Computed values

Q: What does r²SCAN give for Cl at an interstitial site (Cl_i) in cubic platinum dialuminide (space group Fm-3m) (another low-energy configuration, substitutional Cl on the Al sublattice with the ejected Al left off-lattice, Cl with 4 Pt and 4 Al neighbors and 0.41 Å from the closest Al site of the perfect crystal)?
A: The Cl vibrational energy ħω (lowest of three modes, frozen host lattice) is 8 meV, the ħω_2 of Cl in the frozen host (ω_1 ≤ ω_2 ≤ ω_3) is 8 meV and the highest vibrational mode energy ħω of Cl (host atoms fixed) is 31 meV.

Task: estimate the r²SCAN result for Cl migration by the interstitial mechanism in NiAl (space group Pm-3m) (at the highest saddle for diffusion in three dimensions, Cl next to 2 Ni and 3 Al).
Answer: vibrational quantum of Cl for the lower of two modes orthogonal to the reaction coordinate (rigid host) 49 meV and higher Cl vibrational frequency ħω normal to the jump path in a rigid host lattice 50 meV

Task: estimate the r²SCAN result for Cl at an interstitial site (Cl_i) in cubic purple gold (space group Fm-3m) (most favorable site, Cl coordination: 4 Al + 1 Au, host Au off-lattice).
Answer: Cl vibrational energy ħω (lowest of three modes, frozen host lattice) 11 meV, ħω_2 of Cl in the frozen host (ω_1 ≤ ω_2 ≤ ω_3) 11 meV and highest vibrational mode energy ħω of Cl (host atoms fixed) 23 meV

Task: estimate the r²SCAN result for interstitial Cl (Cl_i) diffusion in tetragonal titanium trialuminide (space group I4/mmm) (Cl adjacent to 3 Al and 2 Ti at the highest saddle of the three-dimensional diffusion path, with host Al shifted out of lattice positions).
Answer: vibrational quantum of Cl for the lower of two modes orthogonal to the reaction coordinate (rigid host) 30 meV and higher Cl vibrational frequency ħω normal to the jump path in a rigid host lattice 55 meV

Task: estimate the r²SCAN result for Cl at an interstitial site (Cl_i) in cubic iridium (space group Fm-3m) (energetically preferred site, Cl with 4 neighboring Ir).
Answer: Cl vibrational energy ħω (lowest of three modes, frozen host lattice) 64 meV, ħω_2 of Cl in the frozen host (ω_1 ≤ ω_2 ≤ ω_3) 64 meV and highest vibrational mode energy ħω of Cl (host atoms fixed) 64 meV

Task: estimate the r²SCAN result for interstitial Cl (Cl_i) diffusion in cubic palladium (space group Fm-3m) (highest-energy TS for 3D migration, Cl neighbors: 7 Pd) (remark: run without spin, though r2SCAN would give the crystal moments).
Answer: vibrational quantum of Cl for the lower of two modes orthogonal to the reaction coordinate (rigid host) 49 meV and higher Cl vibrational frequency ħω normal to the jump path in a rigid host lattice 49 meV

Q: What does r²SCAN give for chlorine trapped by the titanium vacancy in orthorhombic titanium disilicide (space group Fddd) (Cl with 4 Ti and 6 Si neighbors, one Si leaving its site to form the antisite Si_Ti)?
A: The Cl vibrational energy ħω (lowest of three modes, frozen host lattice) is 26 meV, the ħω_2 of Cl in the frozen host (ω_1 ≤ ω_2 ≤ ω_3) is 28 meV and the highest vibrational mode energy ħω of Cl (host atoms fixed) is 32 meV.

Q: What does r²SCAN give for interstitial Cl in Mo (space group Im-3m) (most stable site, Cl next to 4 Mo)?
A: The Cl vibrational energy ħω (lowest of three modes, frozen host lattice) is 38 meV, the ħω_2 of Cl in the frozen host (ω_1 ≤ ω_2 ≤ ω_3) is 59 meV and the highest vibrational mode energy ħω of Cl (host atoms fixed) is 59 meV.

Q: What does r²SCAN give for chlorine trapped by the molybdenum vacancy in cubic Mo3Al (space group Pm-3n) (Cl with 3 Al and 6 Mo neighbors)?
A: The Cl vibrational energy ħω (lowest of three modes, frozen host lattice) is 15 meV, the ħω_2 of Cl in the frozen host (ω_1 ≤ ω_2 ≤ ω_3) is 28 meV and the highest vibrational mode energy ħω of Cl (host atoms fixed) is 34 meV.

Q: What does r²SCAN give for Cl migration by the interstitial mechanism in Ni3Al (space group Pm-3m) (at the highest saddle for diffusion in three dimensions, Cl next to 3 Ni and 1 Al) (remark: run without spin, though r2SCAN would give the crystal moments)?
A: The vibrational quantum of Cl for the lower of two modes orthogonal to the reaction coordinate (rigid host) is 36 meV and the higher Cl vibrational frequency ħω normal to the jump path in a rigid host lattice is 65 meV.